Computed values

With r2SCAN, we obtain for the (110) surface of Sc3TiIr4 (P4/mmm) (8.7 Å film) a N(E) within ~0.2 eV of EF of 0.635 states/eV per atom.
Calculations on a Ti2Nb2CN3(1 1 0) slab (P4mm) (4.3 Å thick) with r2SCAN yield a N(E) within ~0.2 eV of EF of 0.598 states/eV per atom.